Calculated properties

Q: What does DD-r2SCANH with spin-orbit coupling give for monoclinic niobium vanadium oxide NbVO₅ in Cm?
A: The E_g^dir − E_g (DD-r2SCANH) is 0.39 eV.